DFT results

| Formula | Case | Functional | Remark | He ion energy required to give the threshold recoil in a head-on elastic collision [eV] | Ne ion energy required to give the threshold recoil in a head-on elastic collision [eV] | Ar ion energy required to give the threshold recoil in a head-on elastic collision [eV] | Kr ion energy required to give the threshold recoil in a head-on elastic collision [eV] | Xe ion energy required to give the threshold recoil in a head-on elastic collision [eV] | Threshold electron energy for knock-on ejection [keV] |
|---|---|---|---|---|---|---|---|---|---|
| chlorinated monoclinic HfO2(-111) (2.3 terminal Cl nm⁻², 6.9 bridging Cl nm⁻²) | recoil ejection of O from the surface, kick 25° from the outward normal at a random open azimuth to the O atom with 3 O-Hf bonds to the surface, 2.20 Å below the highest atom, 1.31 nm² cell at 0 K | r2SCAN molecular dynamics | not checked against measurements; it passes close to another atom; from the kinematics of one elastic head-on hit from behind, so not a sputtering threshold | 17.7 | 11.5 | 13.9 | 21.0 | 29.2 | 76.7 |
| pristine TaC(100) | recoil ejection of Ta from the surface, tantalum at a depth of 0.18 Å from the slab's highest atom, attached through 5 Ta–C bonds, recoiling perpendicularly outward, 0 K, 0.79 nm² cell | r2SCAN molecular dynamics | not checked against measurements; from the kinematics of one elastic head-on hit from behind, so not a sputtering threshold | 169 | 39.6 | 24.1 | 16.5 | 14.7 | 700 |